Relaxed structures from a DFT study of atomic Al adsorbed on Al-terminated NiAl(100)

They can include metastable forms and reference structures, such as a clean host or a free molecule. Learned potentials proposed many of the starting structures, and made any amorphous part.

A slab (Al49Ni36), relaxed in rev-vdW-DF2 with the first 48 atoms held:
85
Lattice="10.3862 0 0 -3.9947 9.5872 0 0 0 22.5" pbc="T T F"
Al 1.997 0.4 6
Al 5.992 1.198 6
Al -0.399 1.997 6
Al 3.595 2.796 6
Al 7.59 3.595 6
Al 1.198 4.394 6
Al 5.193 5.193 6
Al -1.198 5.992 6
Al 2.796 6.791 6
Al 6.791 7.59 6
Al 0.399 8.389 6
Al 4.394 9.188 6
Ni 0 0 7.44
Ni 3.995 0.799 7.44
Ni 7.989 1.598 7.44
Ni 1.598 2.397 7.44
Ni 5.593 3.196 7.44
Ni -0.799 3.995 7.44
Ni 3.196 4.794 7.44
Ni 7.19 5.593 7.44
Ni 0.799 6.392 7.44
Ni 4.794 7.19 7.44
Ni -1.598 7.989 7.44
Ni 2.397 8.788 7.44
Al 1.997 0.4 8.881
Al 5.992 1.198 8.881
Al -0.399 1.997 8.881
Al 3.595 2.796 8.881
Al 7.59 3.595 8.881
Al 1.198 4.394 8.881
Al 5.193 5.193 8.881
Al -1.198 5.992 8.881
Al 2.796 6.791 8.881
Al 6.791 7.59 8.881
Al 0.399 8.389 8.881
Al 4.394 9.188 8.881
Ni 0 0 10.321
Ni 3.995 0.799 10.321
Ni 7.989 1.598 10.321
Ni 1.598 2.397 10.321
Ni 5.593 3.196 10.321
Ni -0.799 3.995 10.321
Ni 3.196 4.794 10.321
Ni 7.19 5.593 10.321
Ni 0.799 6.392 10.321
Ni 4.794 7.19 10.321
Ni -1.598 7.989 10.321
Ni 2.397 8.788 10.321
Al 2.018 0.402 11.785
Al 5.972 1.202 11.771
Al -0.38 1.994 11.771
Al 3.576 2.795 11.785
Al 7.579 3.612 11.771
Al 1.197 4.378 11.758
Al 5.187 5.212 11.785
Al -1.213 5.984 11.758
Al 2.811 6.799 11.758
Al 6.797 7.571 11.785
Al 0.401 8.405 11.758
Al 4.405 9.171 11.771
Ni 7.99 1.598 13.136
Ni 5.584 3.201 13.206
Ni -0.806 3.984 13.19
Ni 3.142 4.83 13.218
Ni 0.799 6.391 13.167
Ni -1.546 7.955 13.217
Ni 2.404 8.799 13.19
Ni -3.985 9.581 13.204
Ni 4.016 0.82 13.328
Ni 1.578 2.377 13.327
Ni 7.179 5.565 13.327
Ni 4.805 7.216 13.327
Al 1.997 0.349 14.623
Al 3.596 2.849 14.623
Al 1.161 4.417 14.605
Al 5.145 5.172 14.623
Al -1.163 5.968 14.604
Al 2.761 6.818 14.605
Al 6.838 7.61 14.622
Al 0.436 8.366 14.604
Al 6.011 1.204 14.677
Al -0.417 1.992 14.676
Al 7.593 3.576 14.678
Al 4.393 9.206 14.677
Al 7.991 1.597 16.348
